DFT results

compound	symmetry	theory	remark	result
defect chalcopyrite CoGa$_2$S$_4$	-	HSE	without scattering by spins	lattice thermal conductivity along a at 300 K by the Boltzmann equation in HSE06 15.67 W/(m K); lattice thermal conductivity along b at 300 K by the Boltzmann equation in HSE06 15.67 W/(m K); lattice thermal conductivity along c at 300 K by the Boltzmann equation in HSE06 21.16 W/(m K); mean lattice thermal conductivity with one isotope of each element at 300 K by the Boltzmann equation in HSE06 17.79 W/(m K); lattice thermal conductivity in its best direction at 300 K by the Boltzmann equation in HSE06 21.16 W/(m K)
LiHgVO4	P-421m	HSE06+D3	-	lattice thermal conductivity along a at 300 K by the Boltzmann equation in HSE06 4.17 W/(m K); lattice thermal conductivity along b at 300 K by the Boltzmann equation in HSE06 4.17 W/(m K); lattice thermal conductivity along c at 300 K by the Boltzmann equation in HSE06 1.17 W/(m K); share of the heat-carrying phonons' scattering that is by four-phonon collisions at 300 K by the Boltzmann equation in HSE06 25.0 %; lattice thermal conductivity in its best direction at 300 K by the Boltzmann equation in HSE06 4.17 W/(m K); free path beyond which half of the heat is carried at 300 K by the Boltzmann equation in HSE06 15.3 nm